When TiWRu<sub>2</sub> [P4/mmm, No. 123] (+3% biaxial strain in the (001) plane) is calculated with DFT (PBE), the density of states within about 0.2 eV of the Fermi level is 0.854 states/eV per atom and the mean Fermi velocity is 3.471 10⁵ m/s.
We ran rev-vdW-DF2 on InGaScSb<sub>3</sub> [I4mm, No. 107] and found that its density of states within about 0.2 eV of the Fermi level is 0.480 states/eV per atom.
We ran DFT (r2SCAN) on Zr<sub>2</sub>TiN<sub>3</sub> [P-3m1, No. 164] (-1.5% biaxial strain in the (0001) plane) and found that its density of states within about 0.2 eV of the Fermi level is 0.327 states/eV per atom.
We ran DFT (PBE) on TiTaRe2 [Pmmm] and found that its density of states within about 0.2 eV of the Fermi level is 0.491 states/eV per atom and its mean Fermi velocity is 6.127 10⁵ m/s.